First-principles data

compound & space group & case & method & remark & surface energy γ relative to the bulk crystal and gas-phase H$_2$ [J m-2] \\
\hline
(100) ordered Sn$_{0.25}$Si$_{0.75}$ surface & Pmn2$_1$ & H-capped slab of thickness 6.0 Å & r2SCAN meta-GGA & - & 0.176 \\
(10$\bar{1}$0) 4H-SiC surface & - & H-capped slab of thickness 10.7 Å & PW91 & doubtful: it includes the strain energy of another functional's geometry & -0.095 \\
SnGeSi & Imm2 & (100) surface, 8.3 Å film, hydrogen-capped & PET-OMat-S (machine-learned potential) & - & 0.188 \\
(11$\bar{2}$0) ordered Ge$_{0.75}$Si$_{0.25}$ surface & P3m1 & H-capped slab of thickness 7.9 Å & PET-OMat-S (machine-learned potential) & - & 0.205 \\